Calculations on BaSrAu2 in P4/mmm with AM05 yield a density of states within about 0.2 eV of the Fermi energy of 0.751 states/eV per atom.
With rMS-RPBEl, we obtain for ordered Mg0.6Zn0.2Cd0.2 in Imm2, orthorhombic (pressurized to 0.5 GPa) a density of states within about 0.2 eV of the Fermi energy of 0.311 states/eV per atom.
Calculations on ordered PdGe0.5Si0.5 in P4mm, tetragonal with mBEEF yield a density of states within about 0.2 eV of the Fermi energy of 0.236 states/eV per atom.
With AM05, we obtain for V2NbScP2 in I4mm, tetragonal a density of states within about 0.2 eV of the Fermi energy of 0.626 states/eV per atom.
With r²SCAN, we obtain for Nd2Ni2GeSi in P-6m2 a density of states within about 0.2 eV of the Fermi energy of 0.983 states/eV per atom, a spin polarization near the Fermi level of -14.52 % and a maximum site-projected spin moment of 3.131 μ_B.
Calculations on ordered Hf0.75Ti0.25P in P3m1, trigonal with PBEsol+SOC yield a density of states within about 0.2 eV of the Fermi energy of 0.287 states/eV per atom.
With MS-B86bl, we obtain for SnNiCu2 in P4/mmm, tetragonal a density of states within about 0.2 eV of the Fermi energy of 0.428 states/eV per atom and an average electron speed at the Fermi level of 7.209 10⁵ m/s.
Calculations on MnTa2 in P2_1/m, monoclinic with GGA-PBEsol yield a density of states within about 0.2 eV of the Fermi energy of 0.919 states/eV per atom, a G_Hill of 54.36 GPa, a Young's modulus (Voigt–Reuss–Hill average) of 151.0 GPa, a polycrystalline Poisson's ratio ν (Hill average) of 0.389, an aggregate compressional wave velocity VP of 4.444 km/s and a transverse sound velocity vt of the polycrystalline aggregate of 1.898 km/s.
With SCAN, we obtain for Ag2InSnSb2 in R3m (-2.25% uniaxial strain along [0001], other dimensions held) a density of states within about 0.2 eV of the Fermi energy of 0.358 states/eV per atom.
Calculations on Zn2NiCu in P4/mmm, tetragonal with r2SCAN+rVV10 yield a density of states within about 0.2 eV of the Fermi energy of 0.408 states/eV per atom and an average electron speed at the Fermi level of 6.735 10⁵ m/s.
Calculations on PdLi2F3Br in Amm2, orthorhombic with HSE (remark: doubtful: a missing or small moment may come from starting with too little spin, or none) yield a density of states within about 0.2 eV of the Fermi energy of 0.244 states/eV per atom.
With GGA-PBEsol, we obtain for Al5Cu4Ru in P4/m, tetragonal a density of states within about 0.2 eV of the Fermi energy of 0.215 states/eV per atom, a G_Hill of 75.41 GPa, a Young's modulus (Voigt–Reuss–Hill average) of 193.7 GPa, an elastic tensor component C11 of 251.7 GPa, an elastic tensor component C12 of 77.54 GPa and an elastic tensor component C13 of 118.3 GPa.